Computed values

Mo$_{3}$S$_{2}$Se$_{2}$Te$_{2}$ (P3m1) was studied in hybrid DFT (HSE06) (remark: doubtful: it includes the strain energy of another functional's geometry), where its heat of formation equals -0.37 eV atom⁻¹.
Within hybrid DFT (HSE06), YZnAs (P$\bar{6}$m2) (remark: doubtful: it includes the strain energy of another functional's geometry) is found to have a heat of formation of -0.85 eV atom⁻¹.
Within DFT (r2SCAN), NaGeP (R3m) is found to have a heat of formation of -0.37 eV atom⁻¹.
TiTaCu (P4/nmm) was studied in DFT-LDA (remark: doubtful: it includes the strain energy of another functional's geometry), where its heat of formation equals -0.06 eV atom⁻¹.
Tl$_{4}$SbPBi$_{2}$ (I$\bar{4}$) was studied in DFT (PBEsol), where its heat of formation equals 0.23 eV atom⁻¹.
Tl$_{2}$PdHgI$_{6}$ (C2/m) was studied in r²SCAN+SOC, where its heat of formation equals -0.59 eV atom⁻¹.
YOs2Al2B (P4/mmm) was studied in hybrid DFT (HSE06), where its heat of formation equals -0.63 eV atom⁻¹.
Within DFT (PBEsol), SrAuZn$_{2}$Ga (Imm2) is found to have a heat of formation of -0.42 eV atom⁻¹.